Calculated properties

F at the Ru/TiN coincidence phase boundary, (0001) plane of Ru against the N-terminated (111) plane of TiN, one solute atom per 1.01 nm², with TiN strained 0.3% and 0.3% to fit a 16:13 surface-cell match at 13.9° rotation by r²SCAN (remark: not checked against measurements; an idealized interface, with no sites tried inside the TiN) => minimum segregation energy over all sites, relative to a substitutional site in bulk Ru (negative if bound) -2.37 eV
Ge at the Σ13 (314̄0)[0001] symmetric tilt grain boundary in hcp Ru, Ru substitutional site, 0.6 Å off the boundary plane, 1 solute/0.83 nm² by r²SCAN (remark: this method missed its lab check) => solute segregation energy, referenced to a substitutional site in bulk Ru (negative values favour segregation) -1.30 eV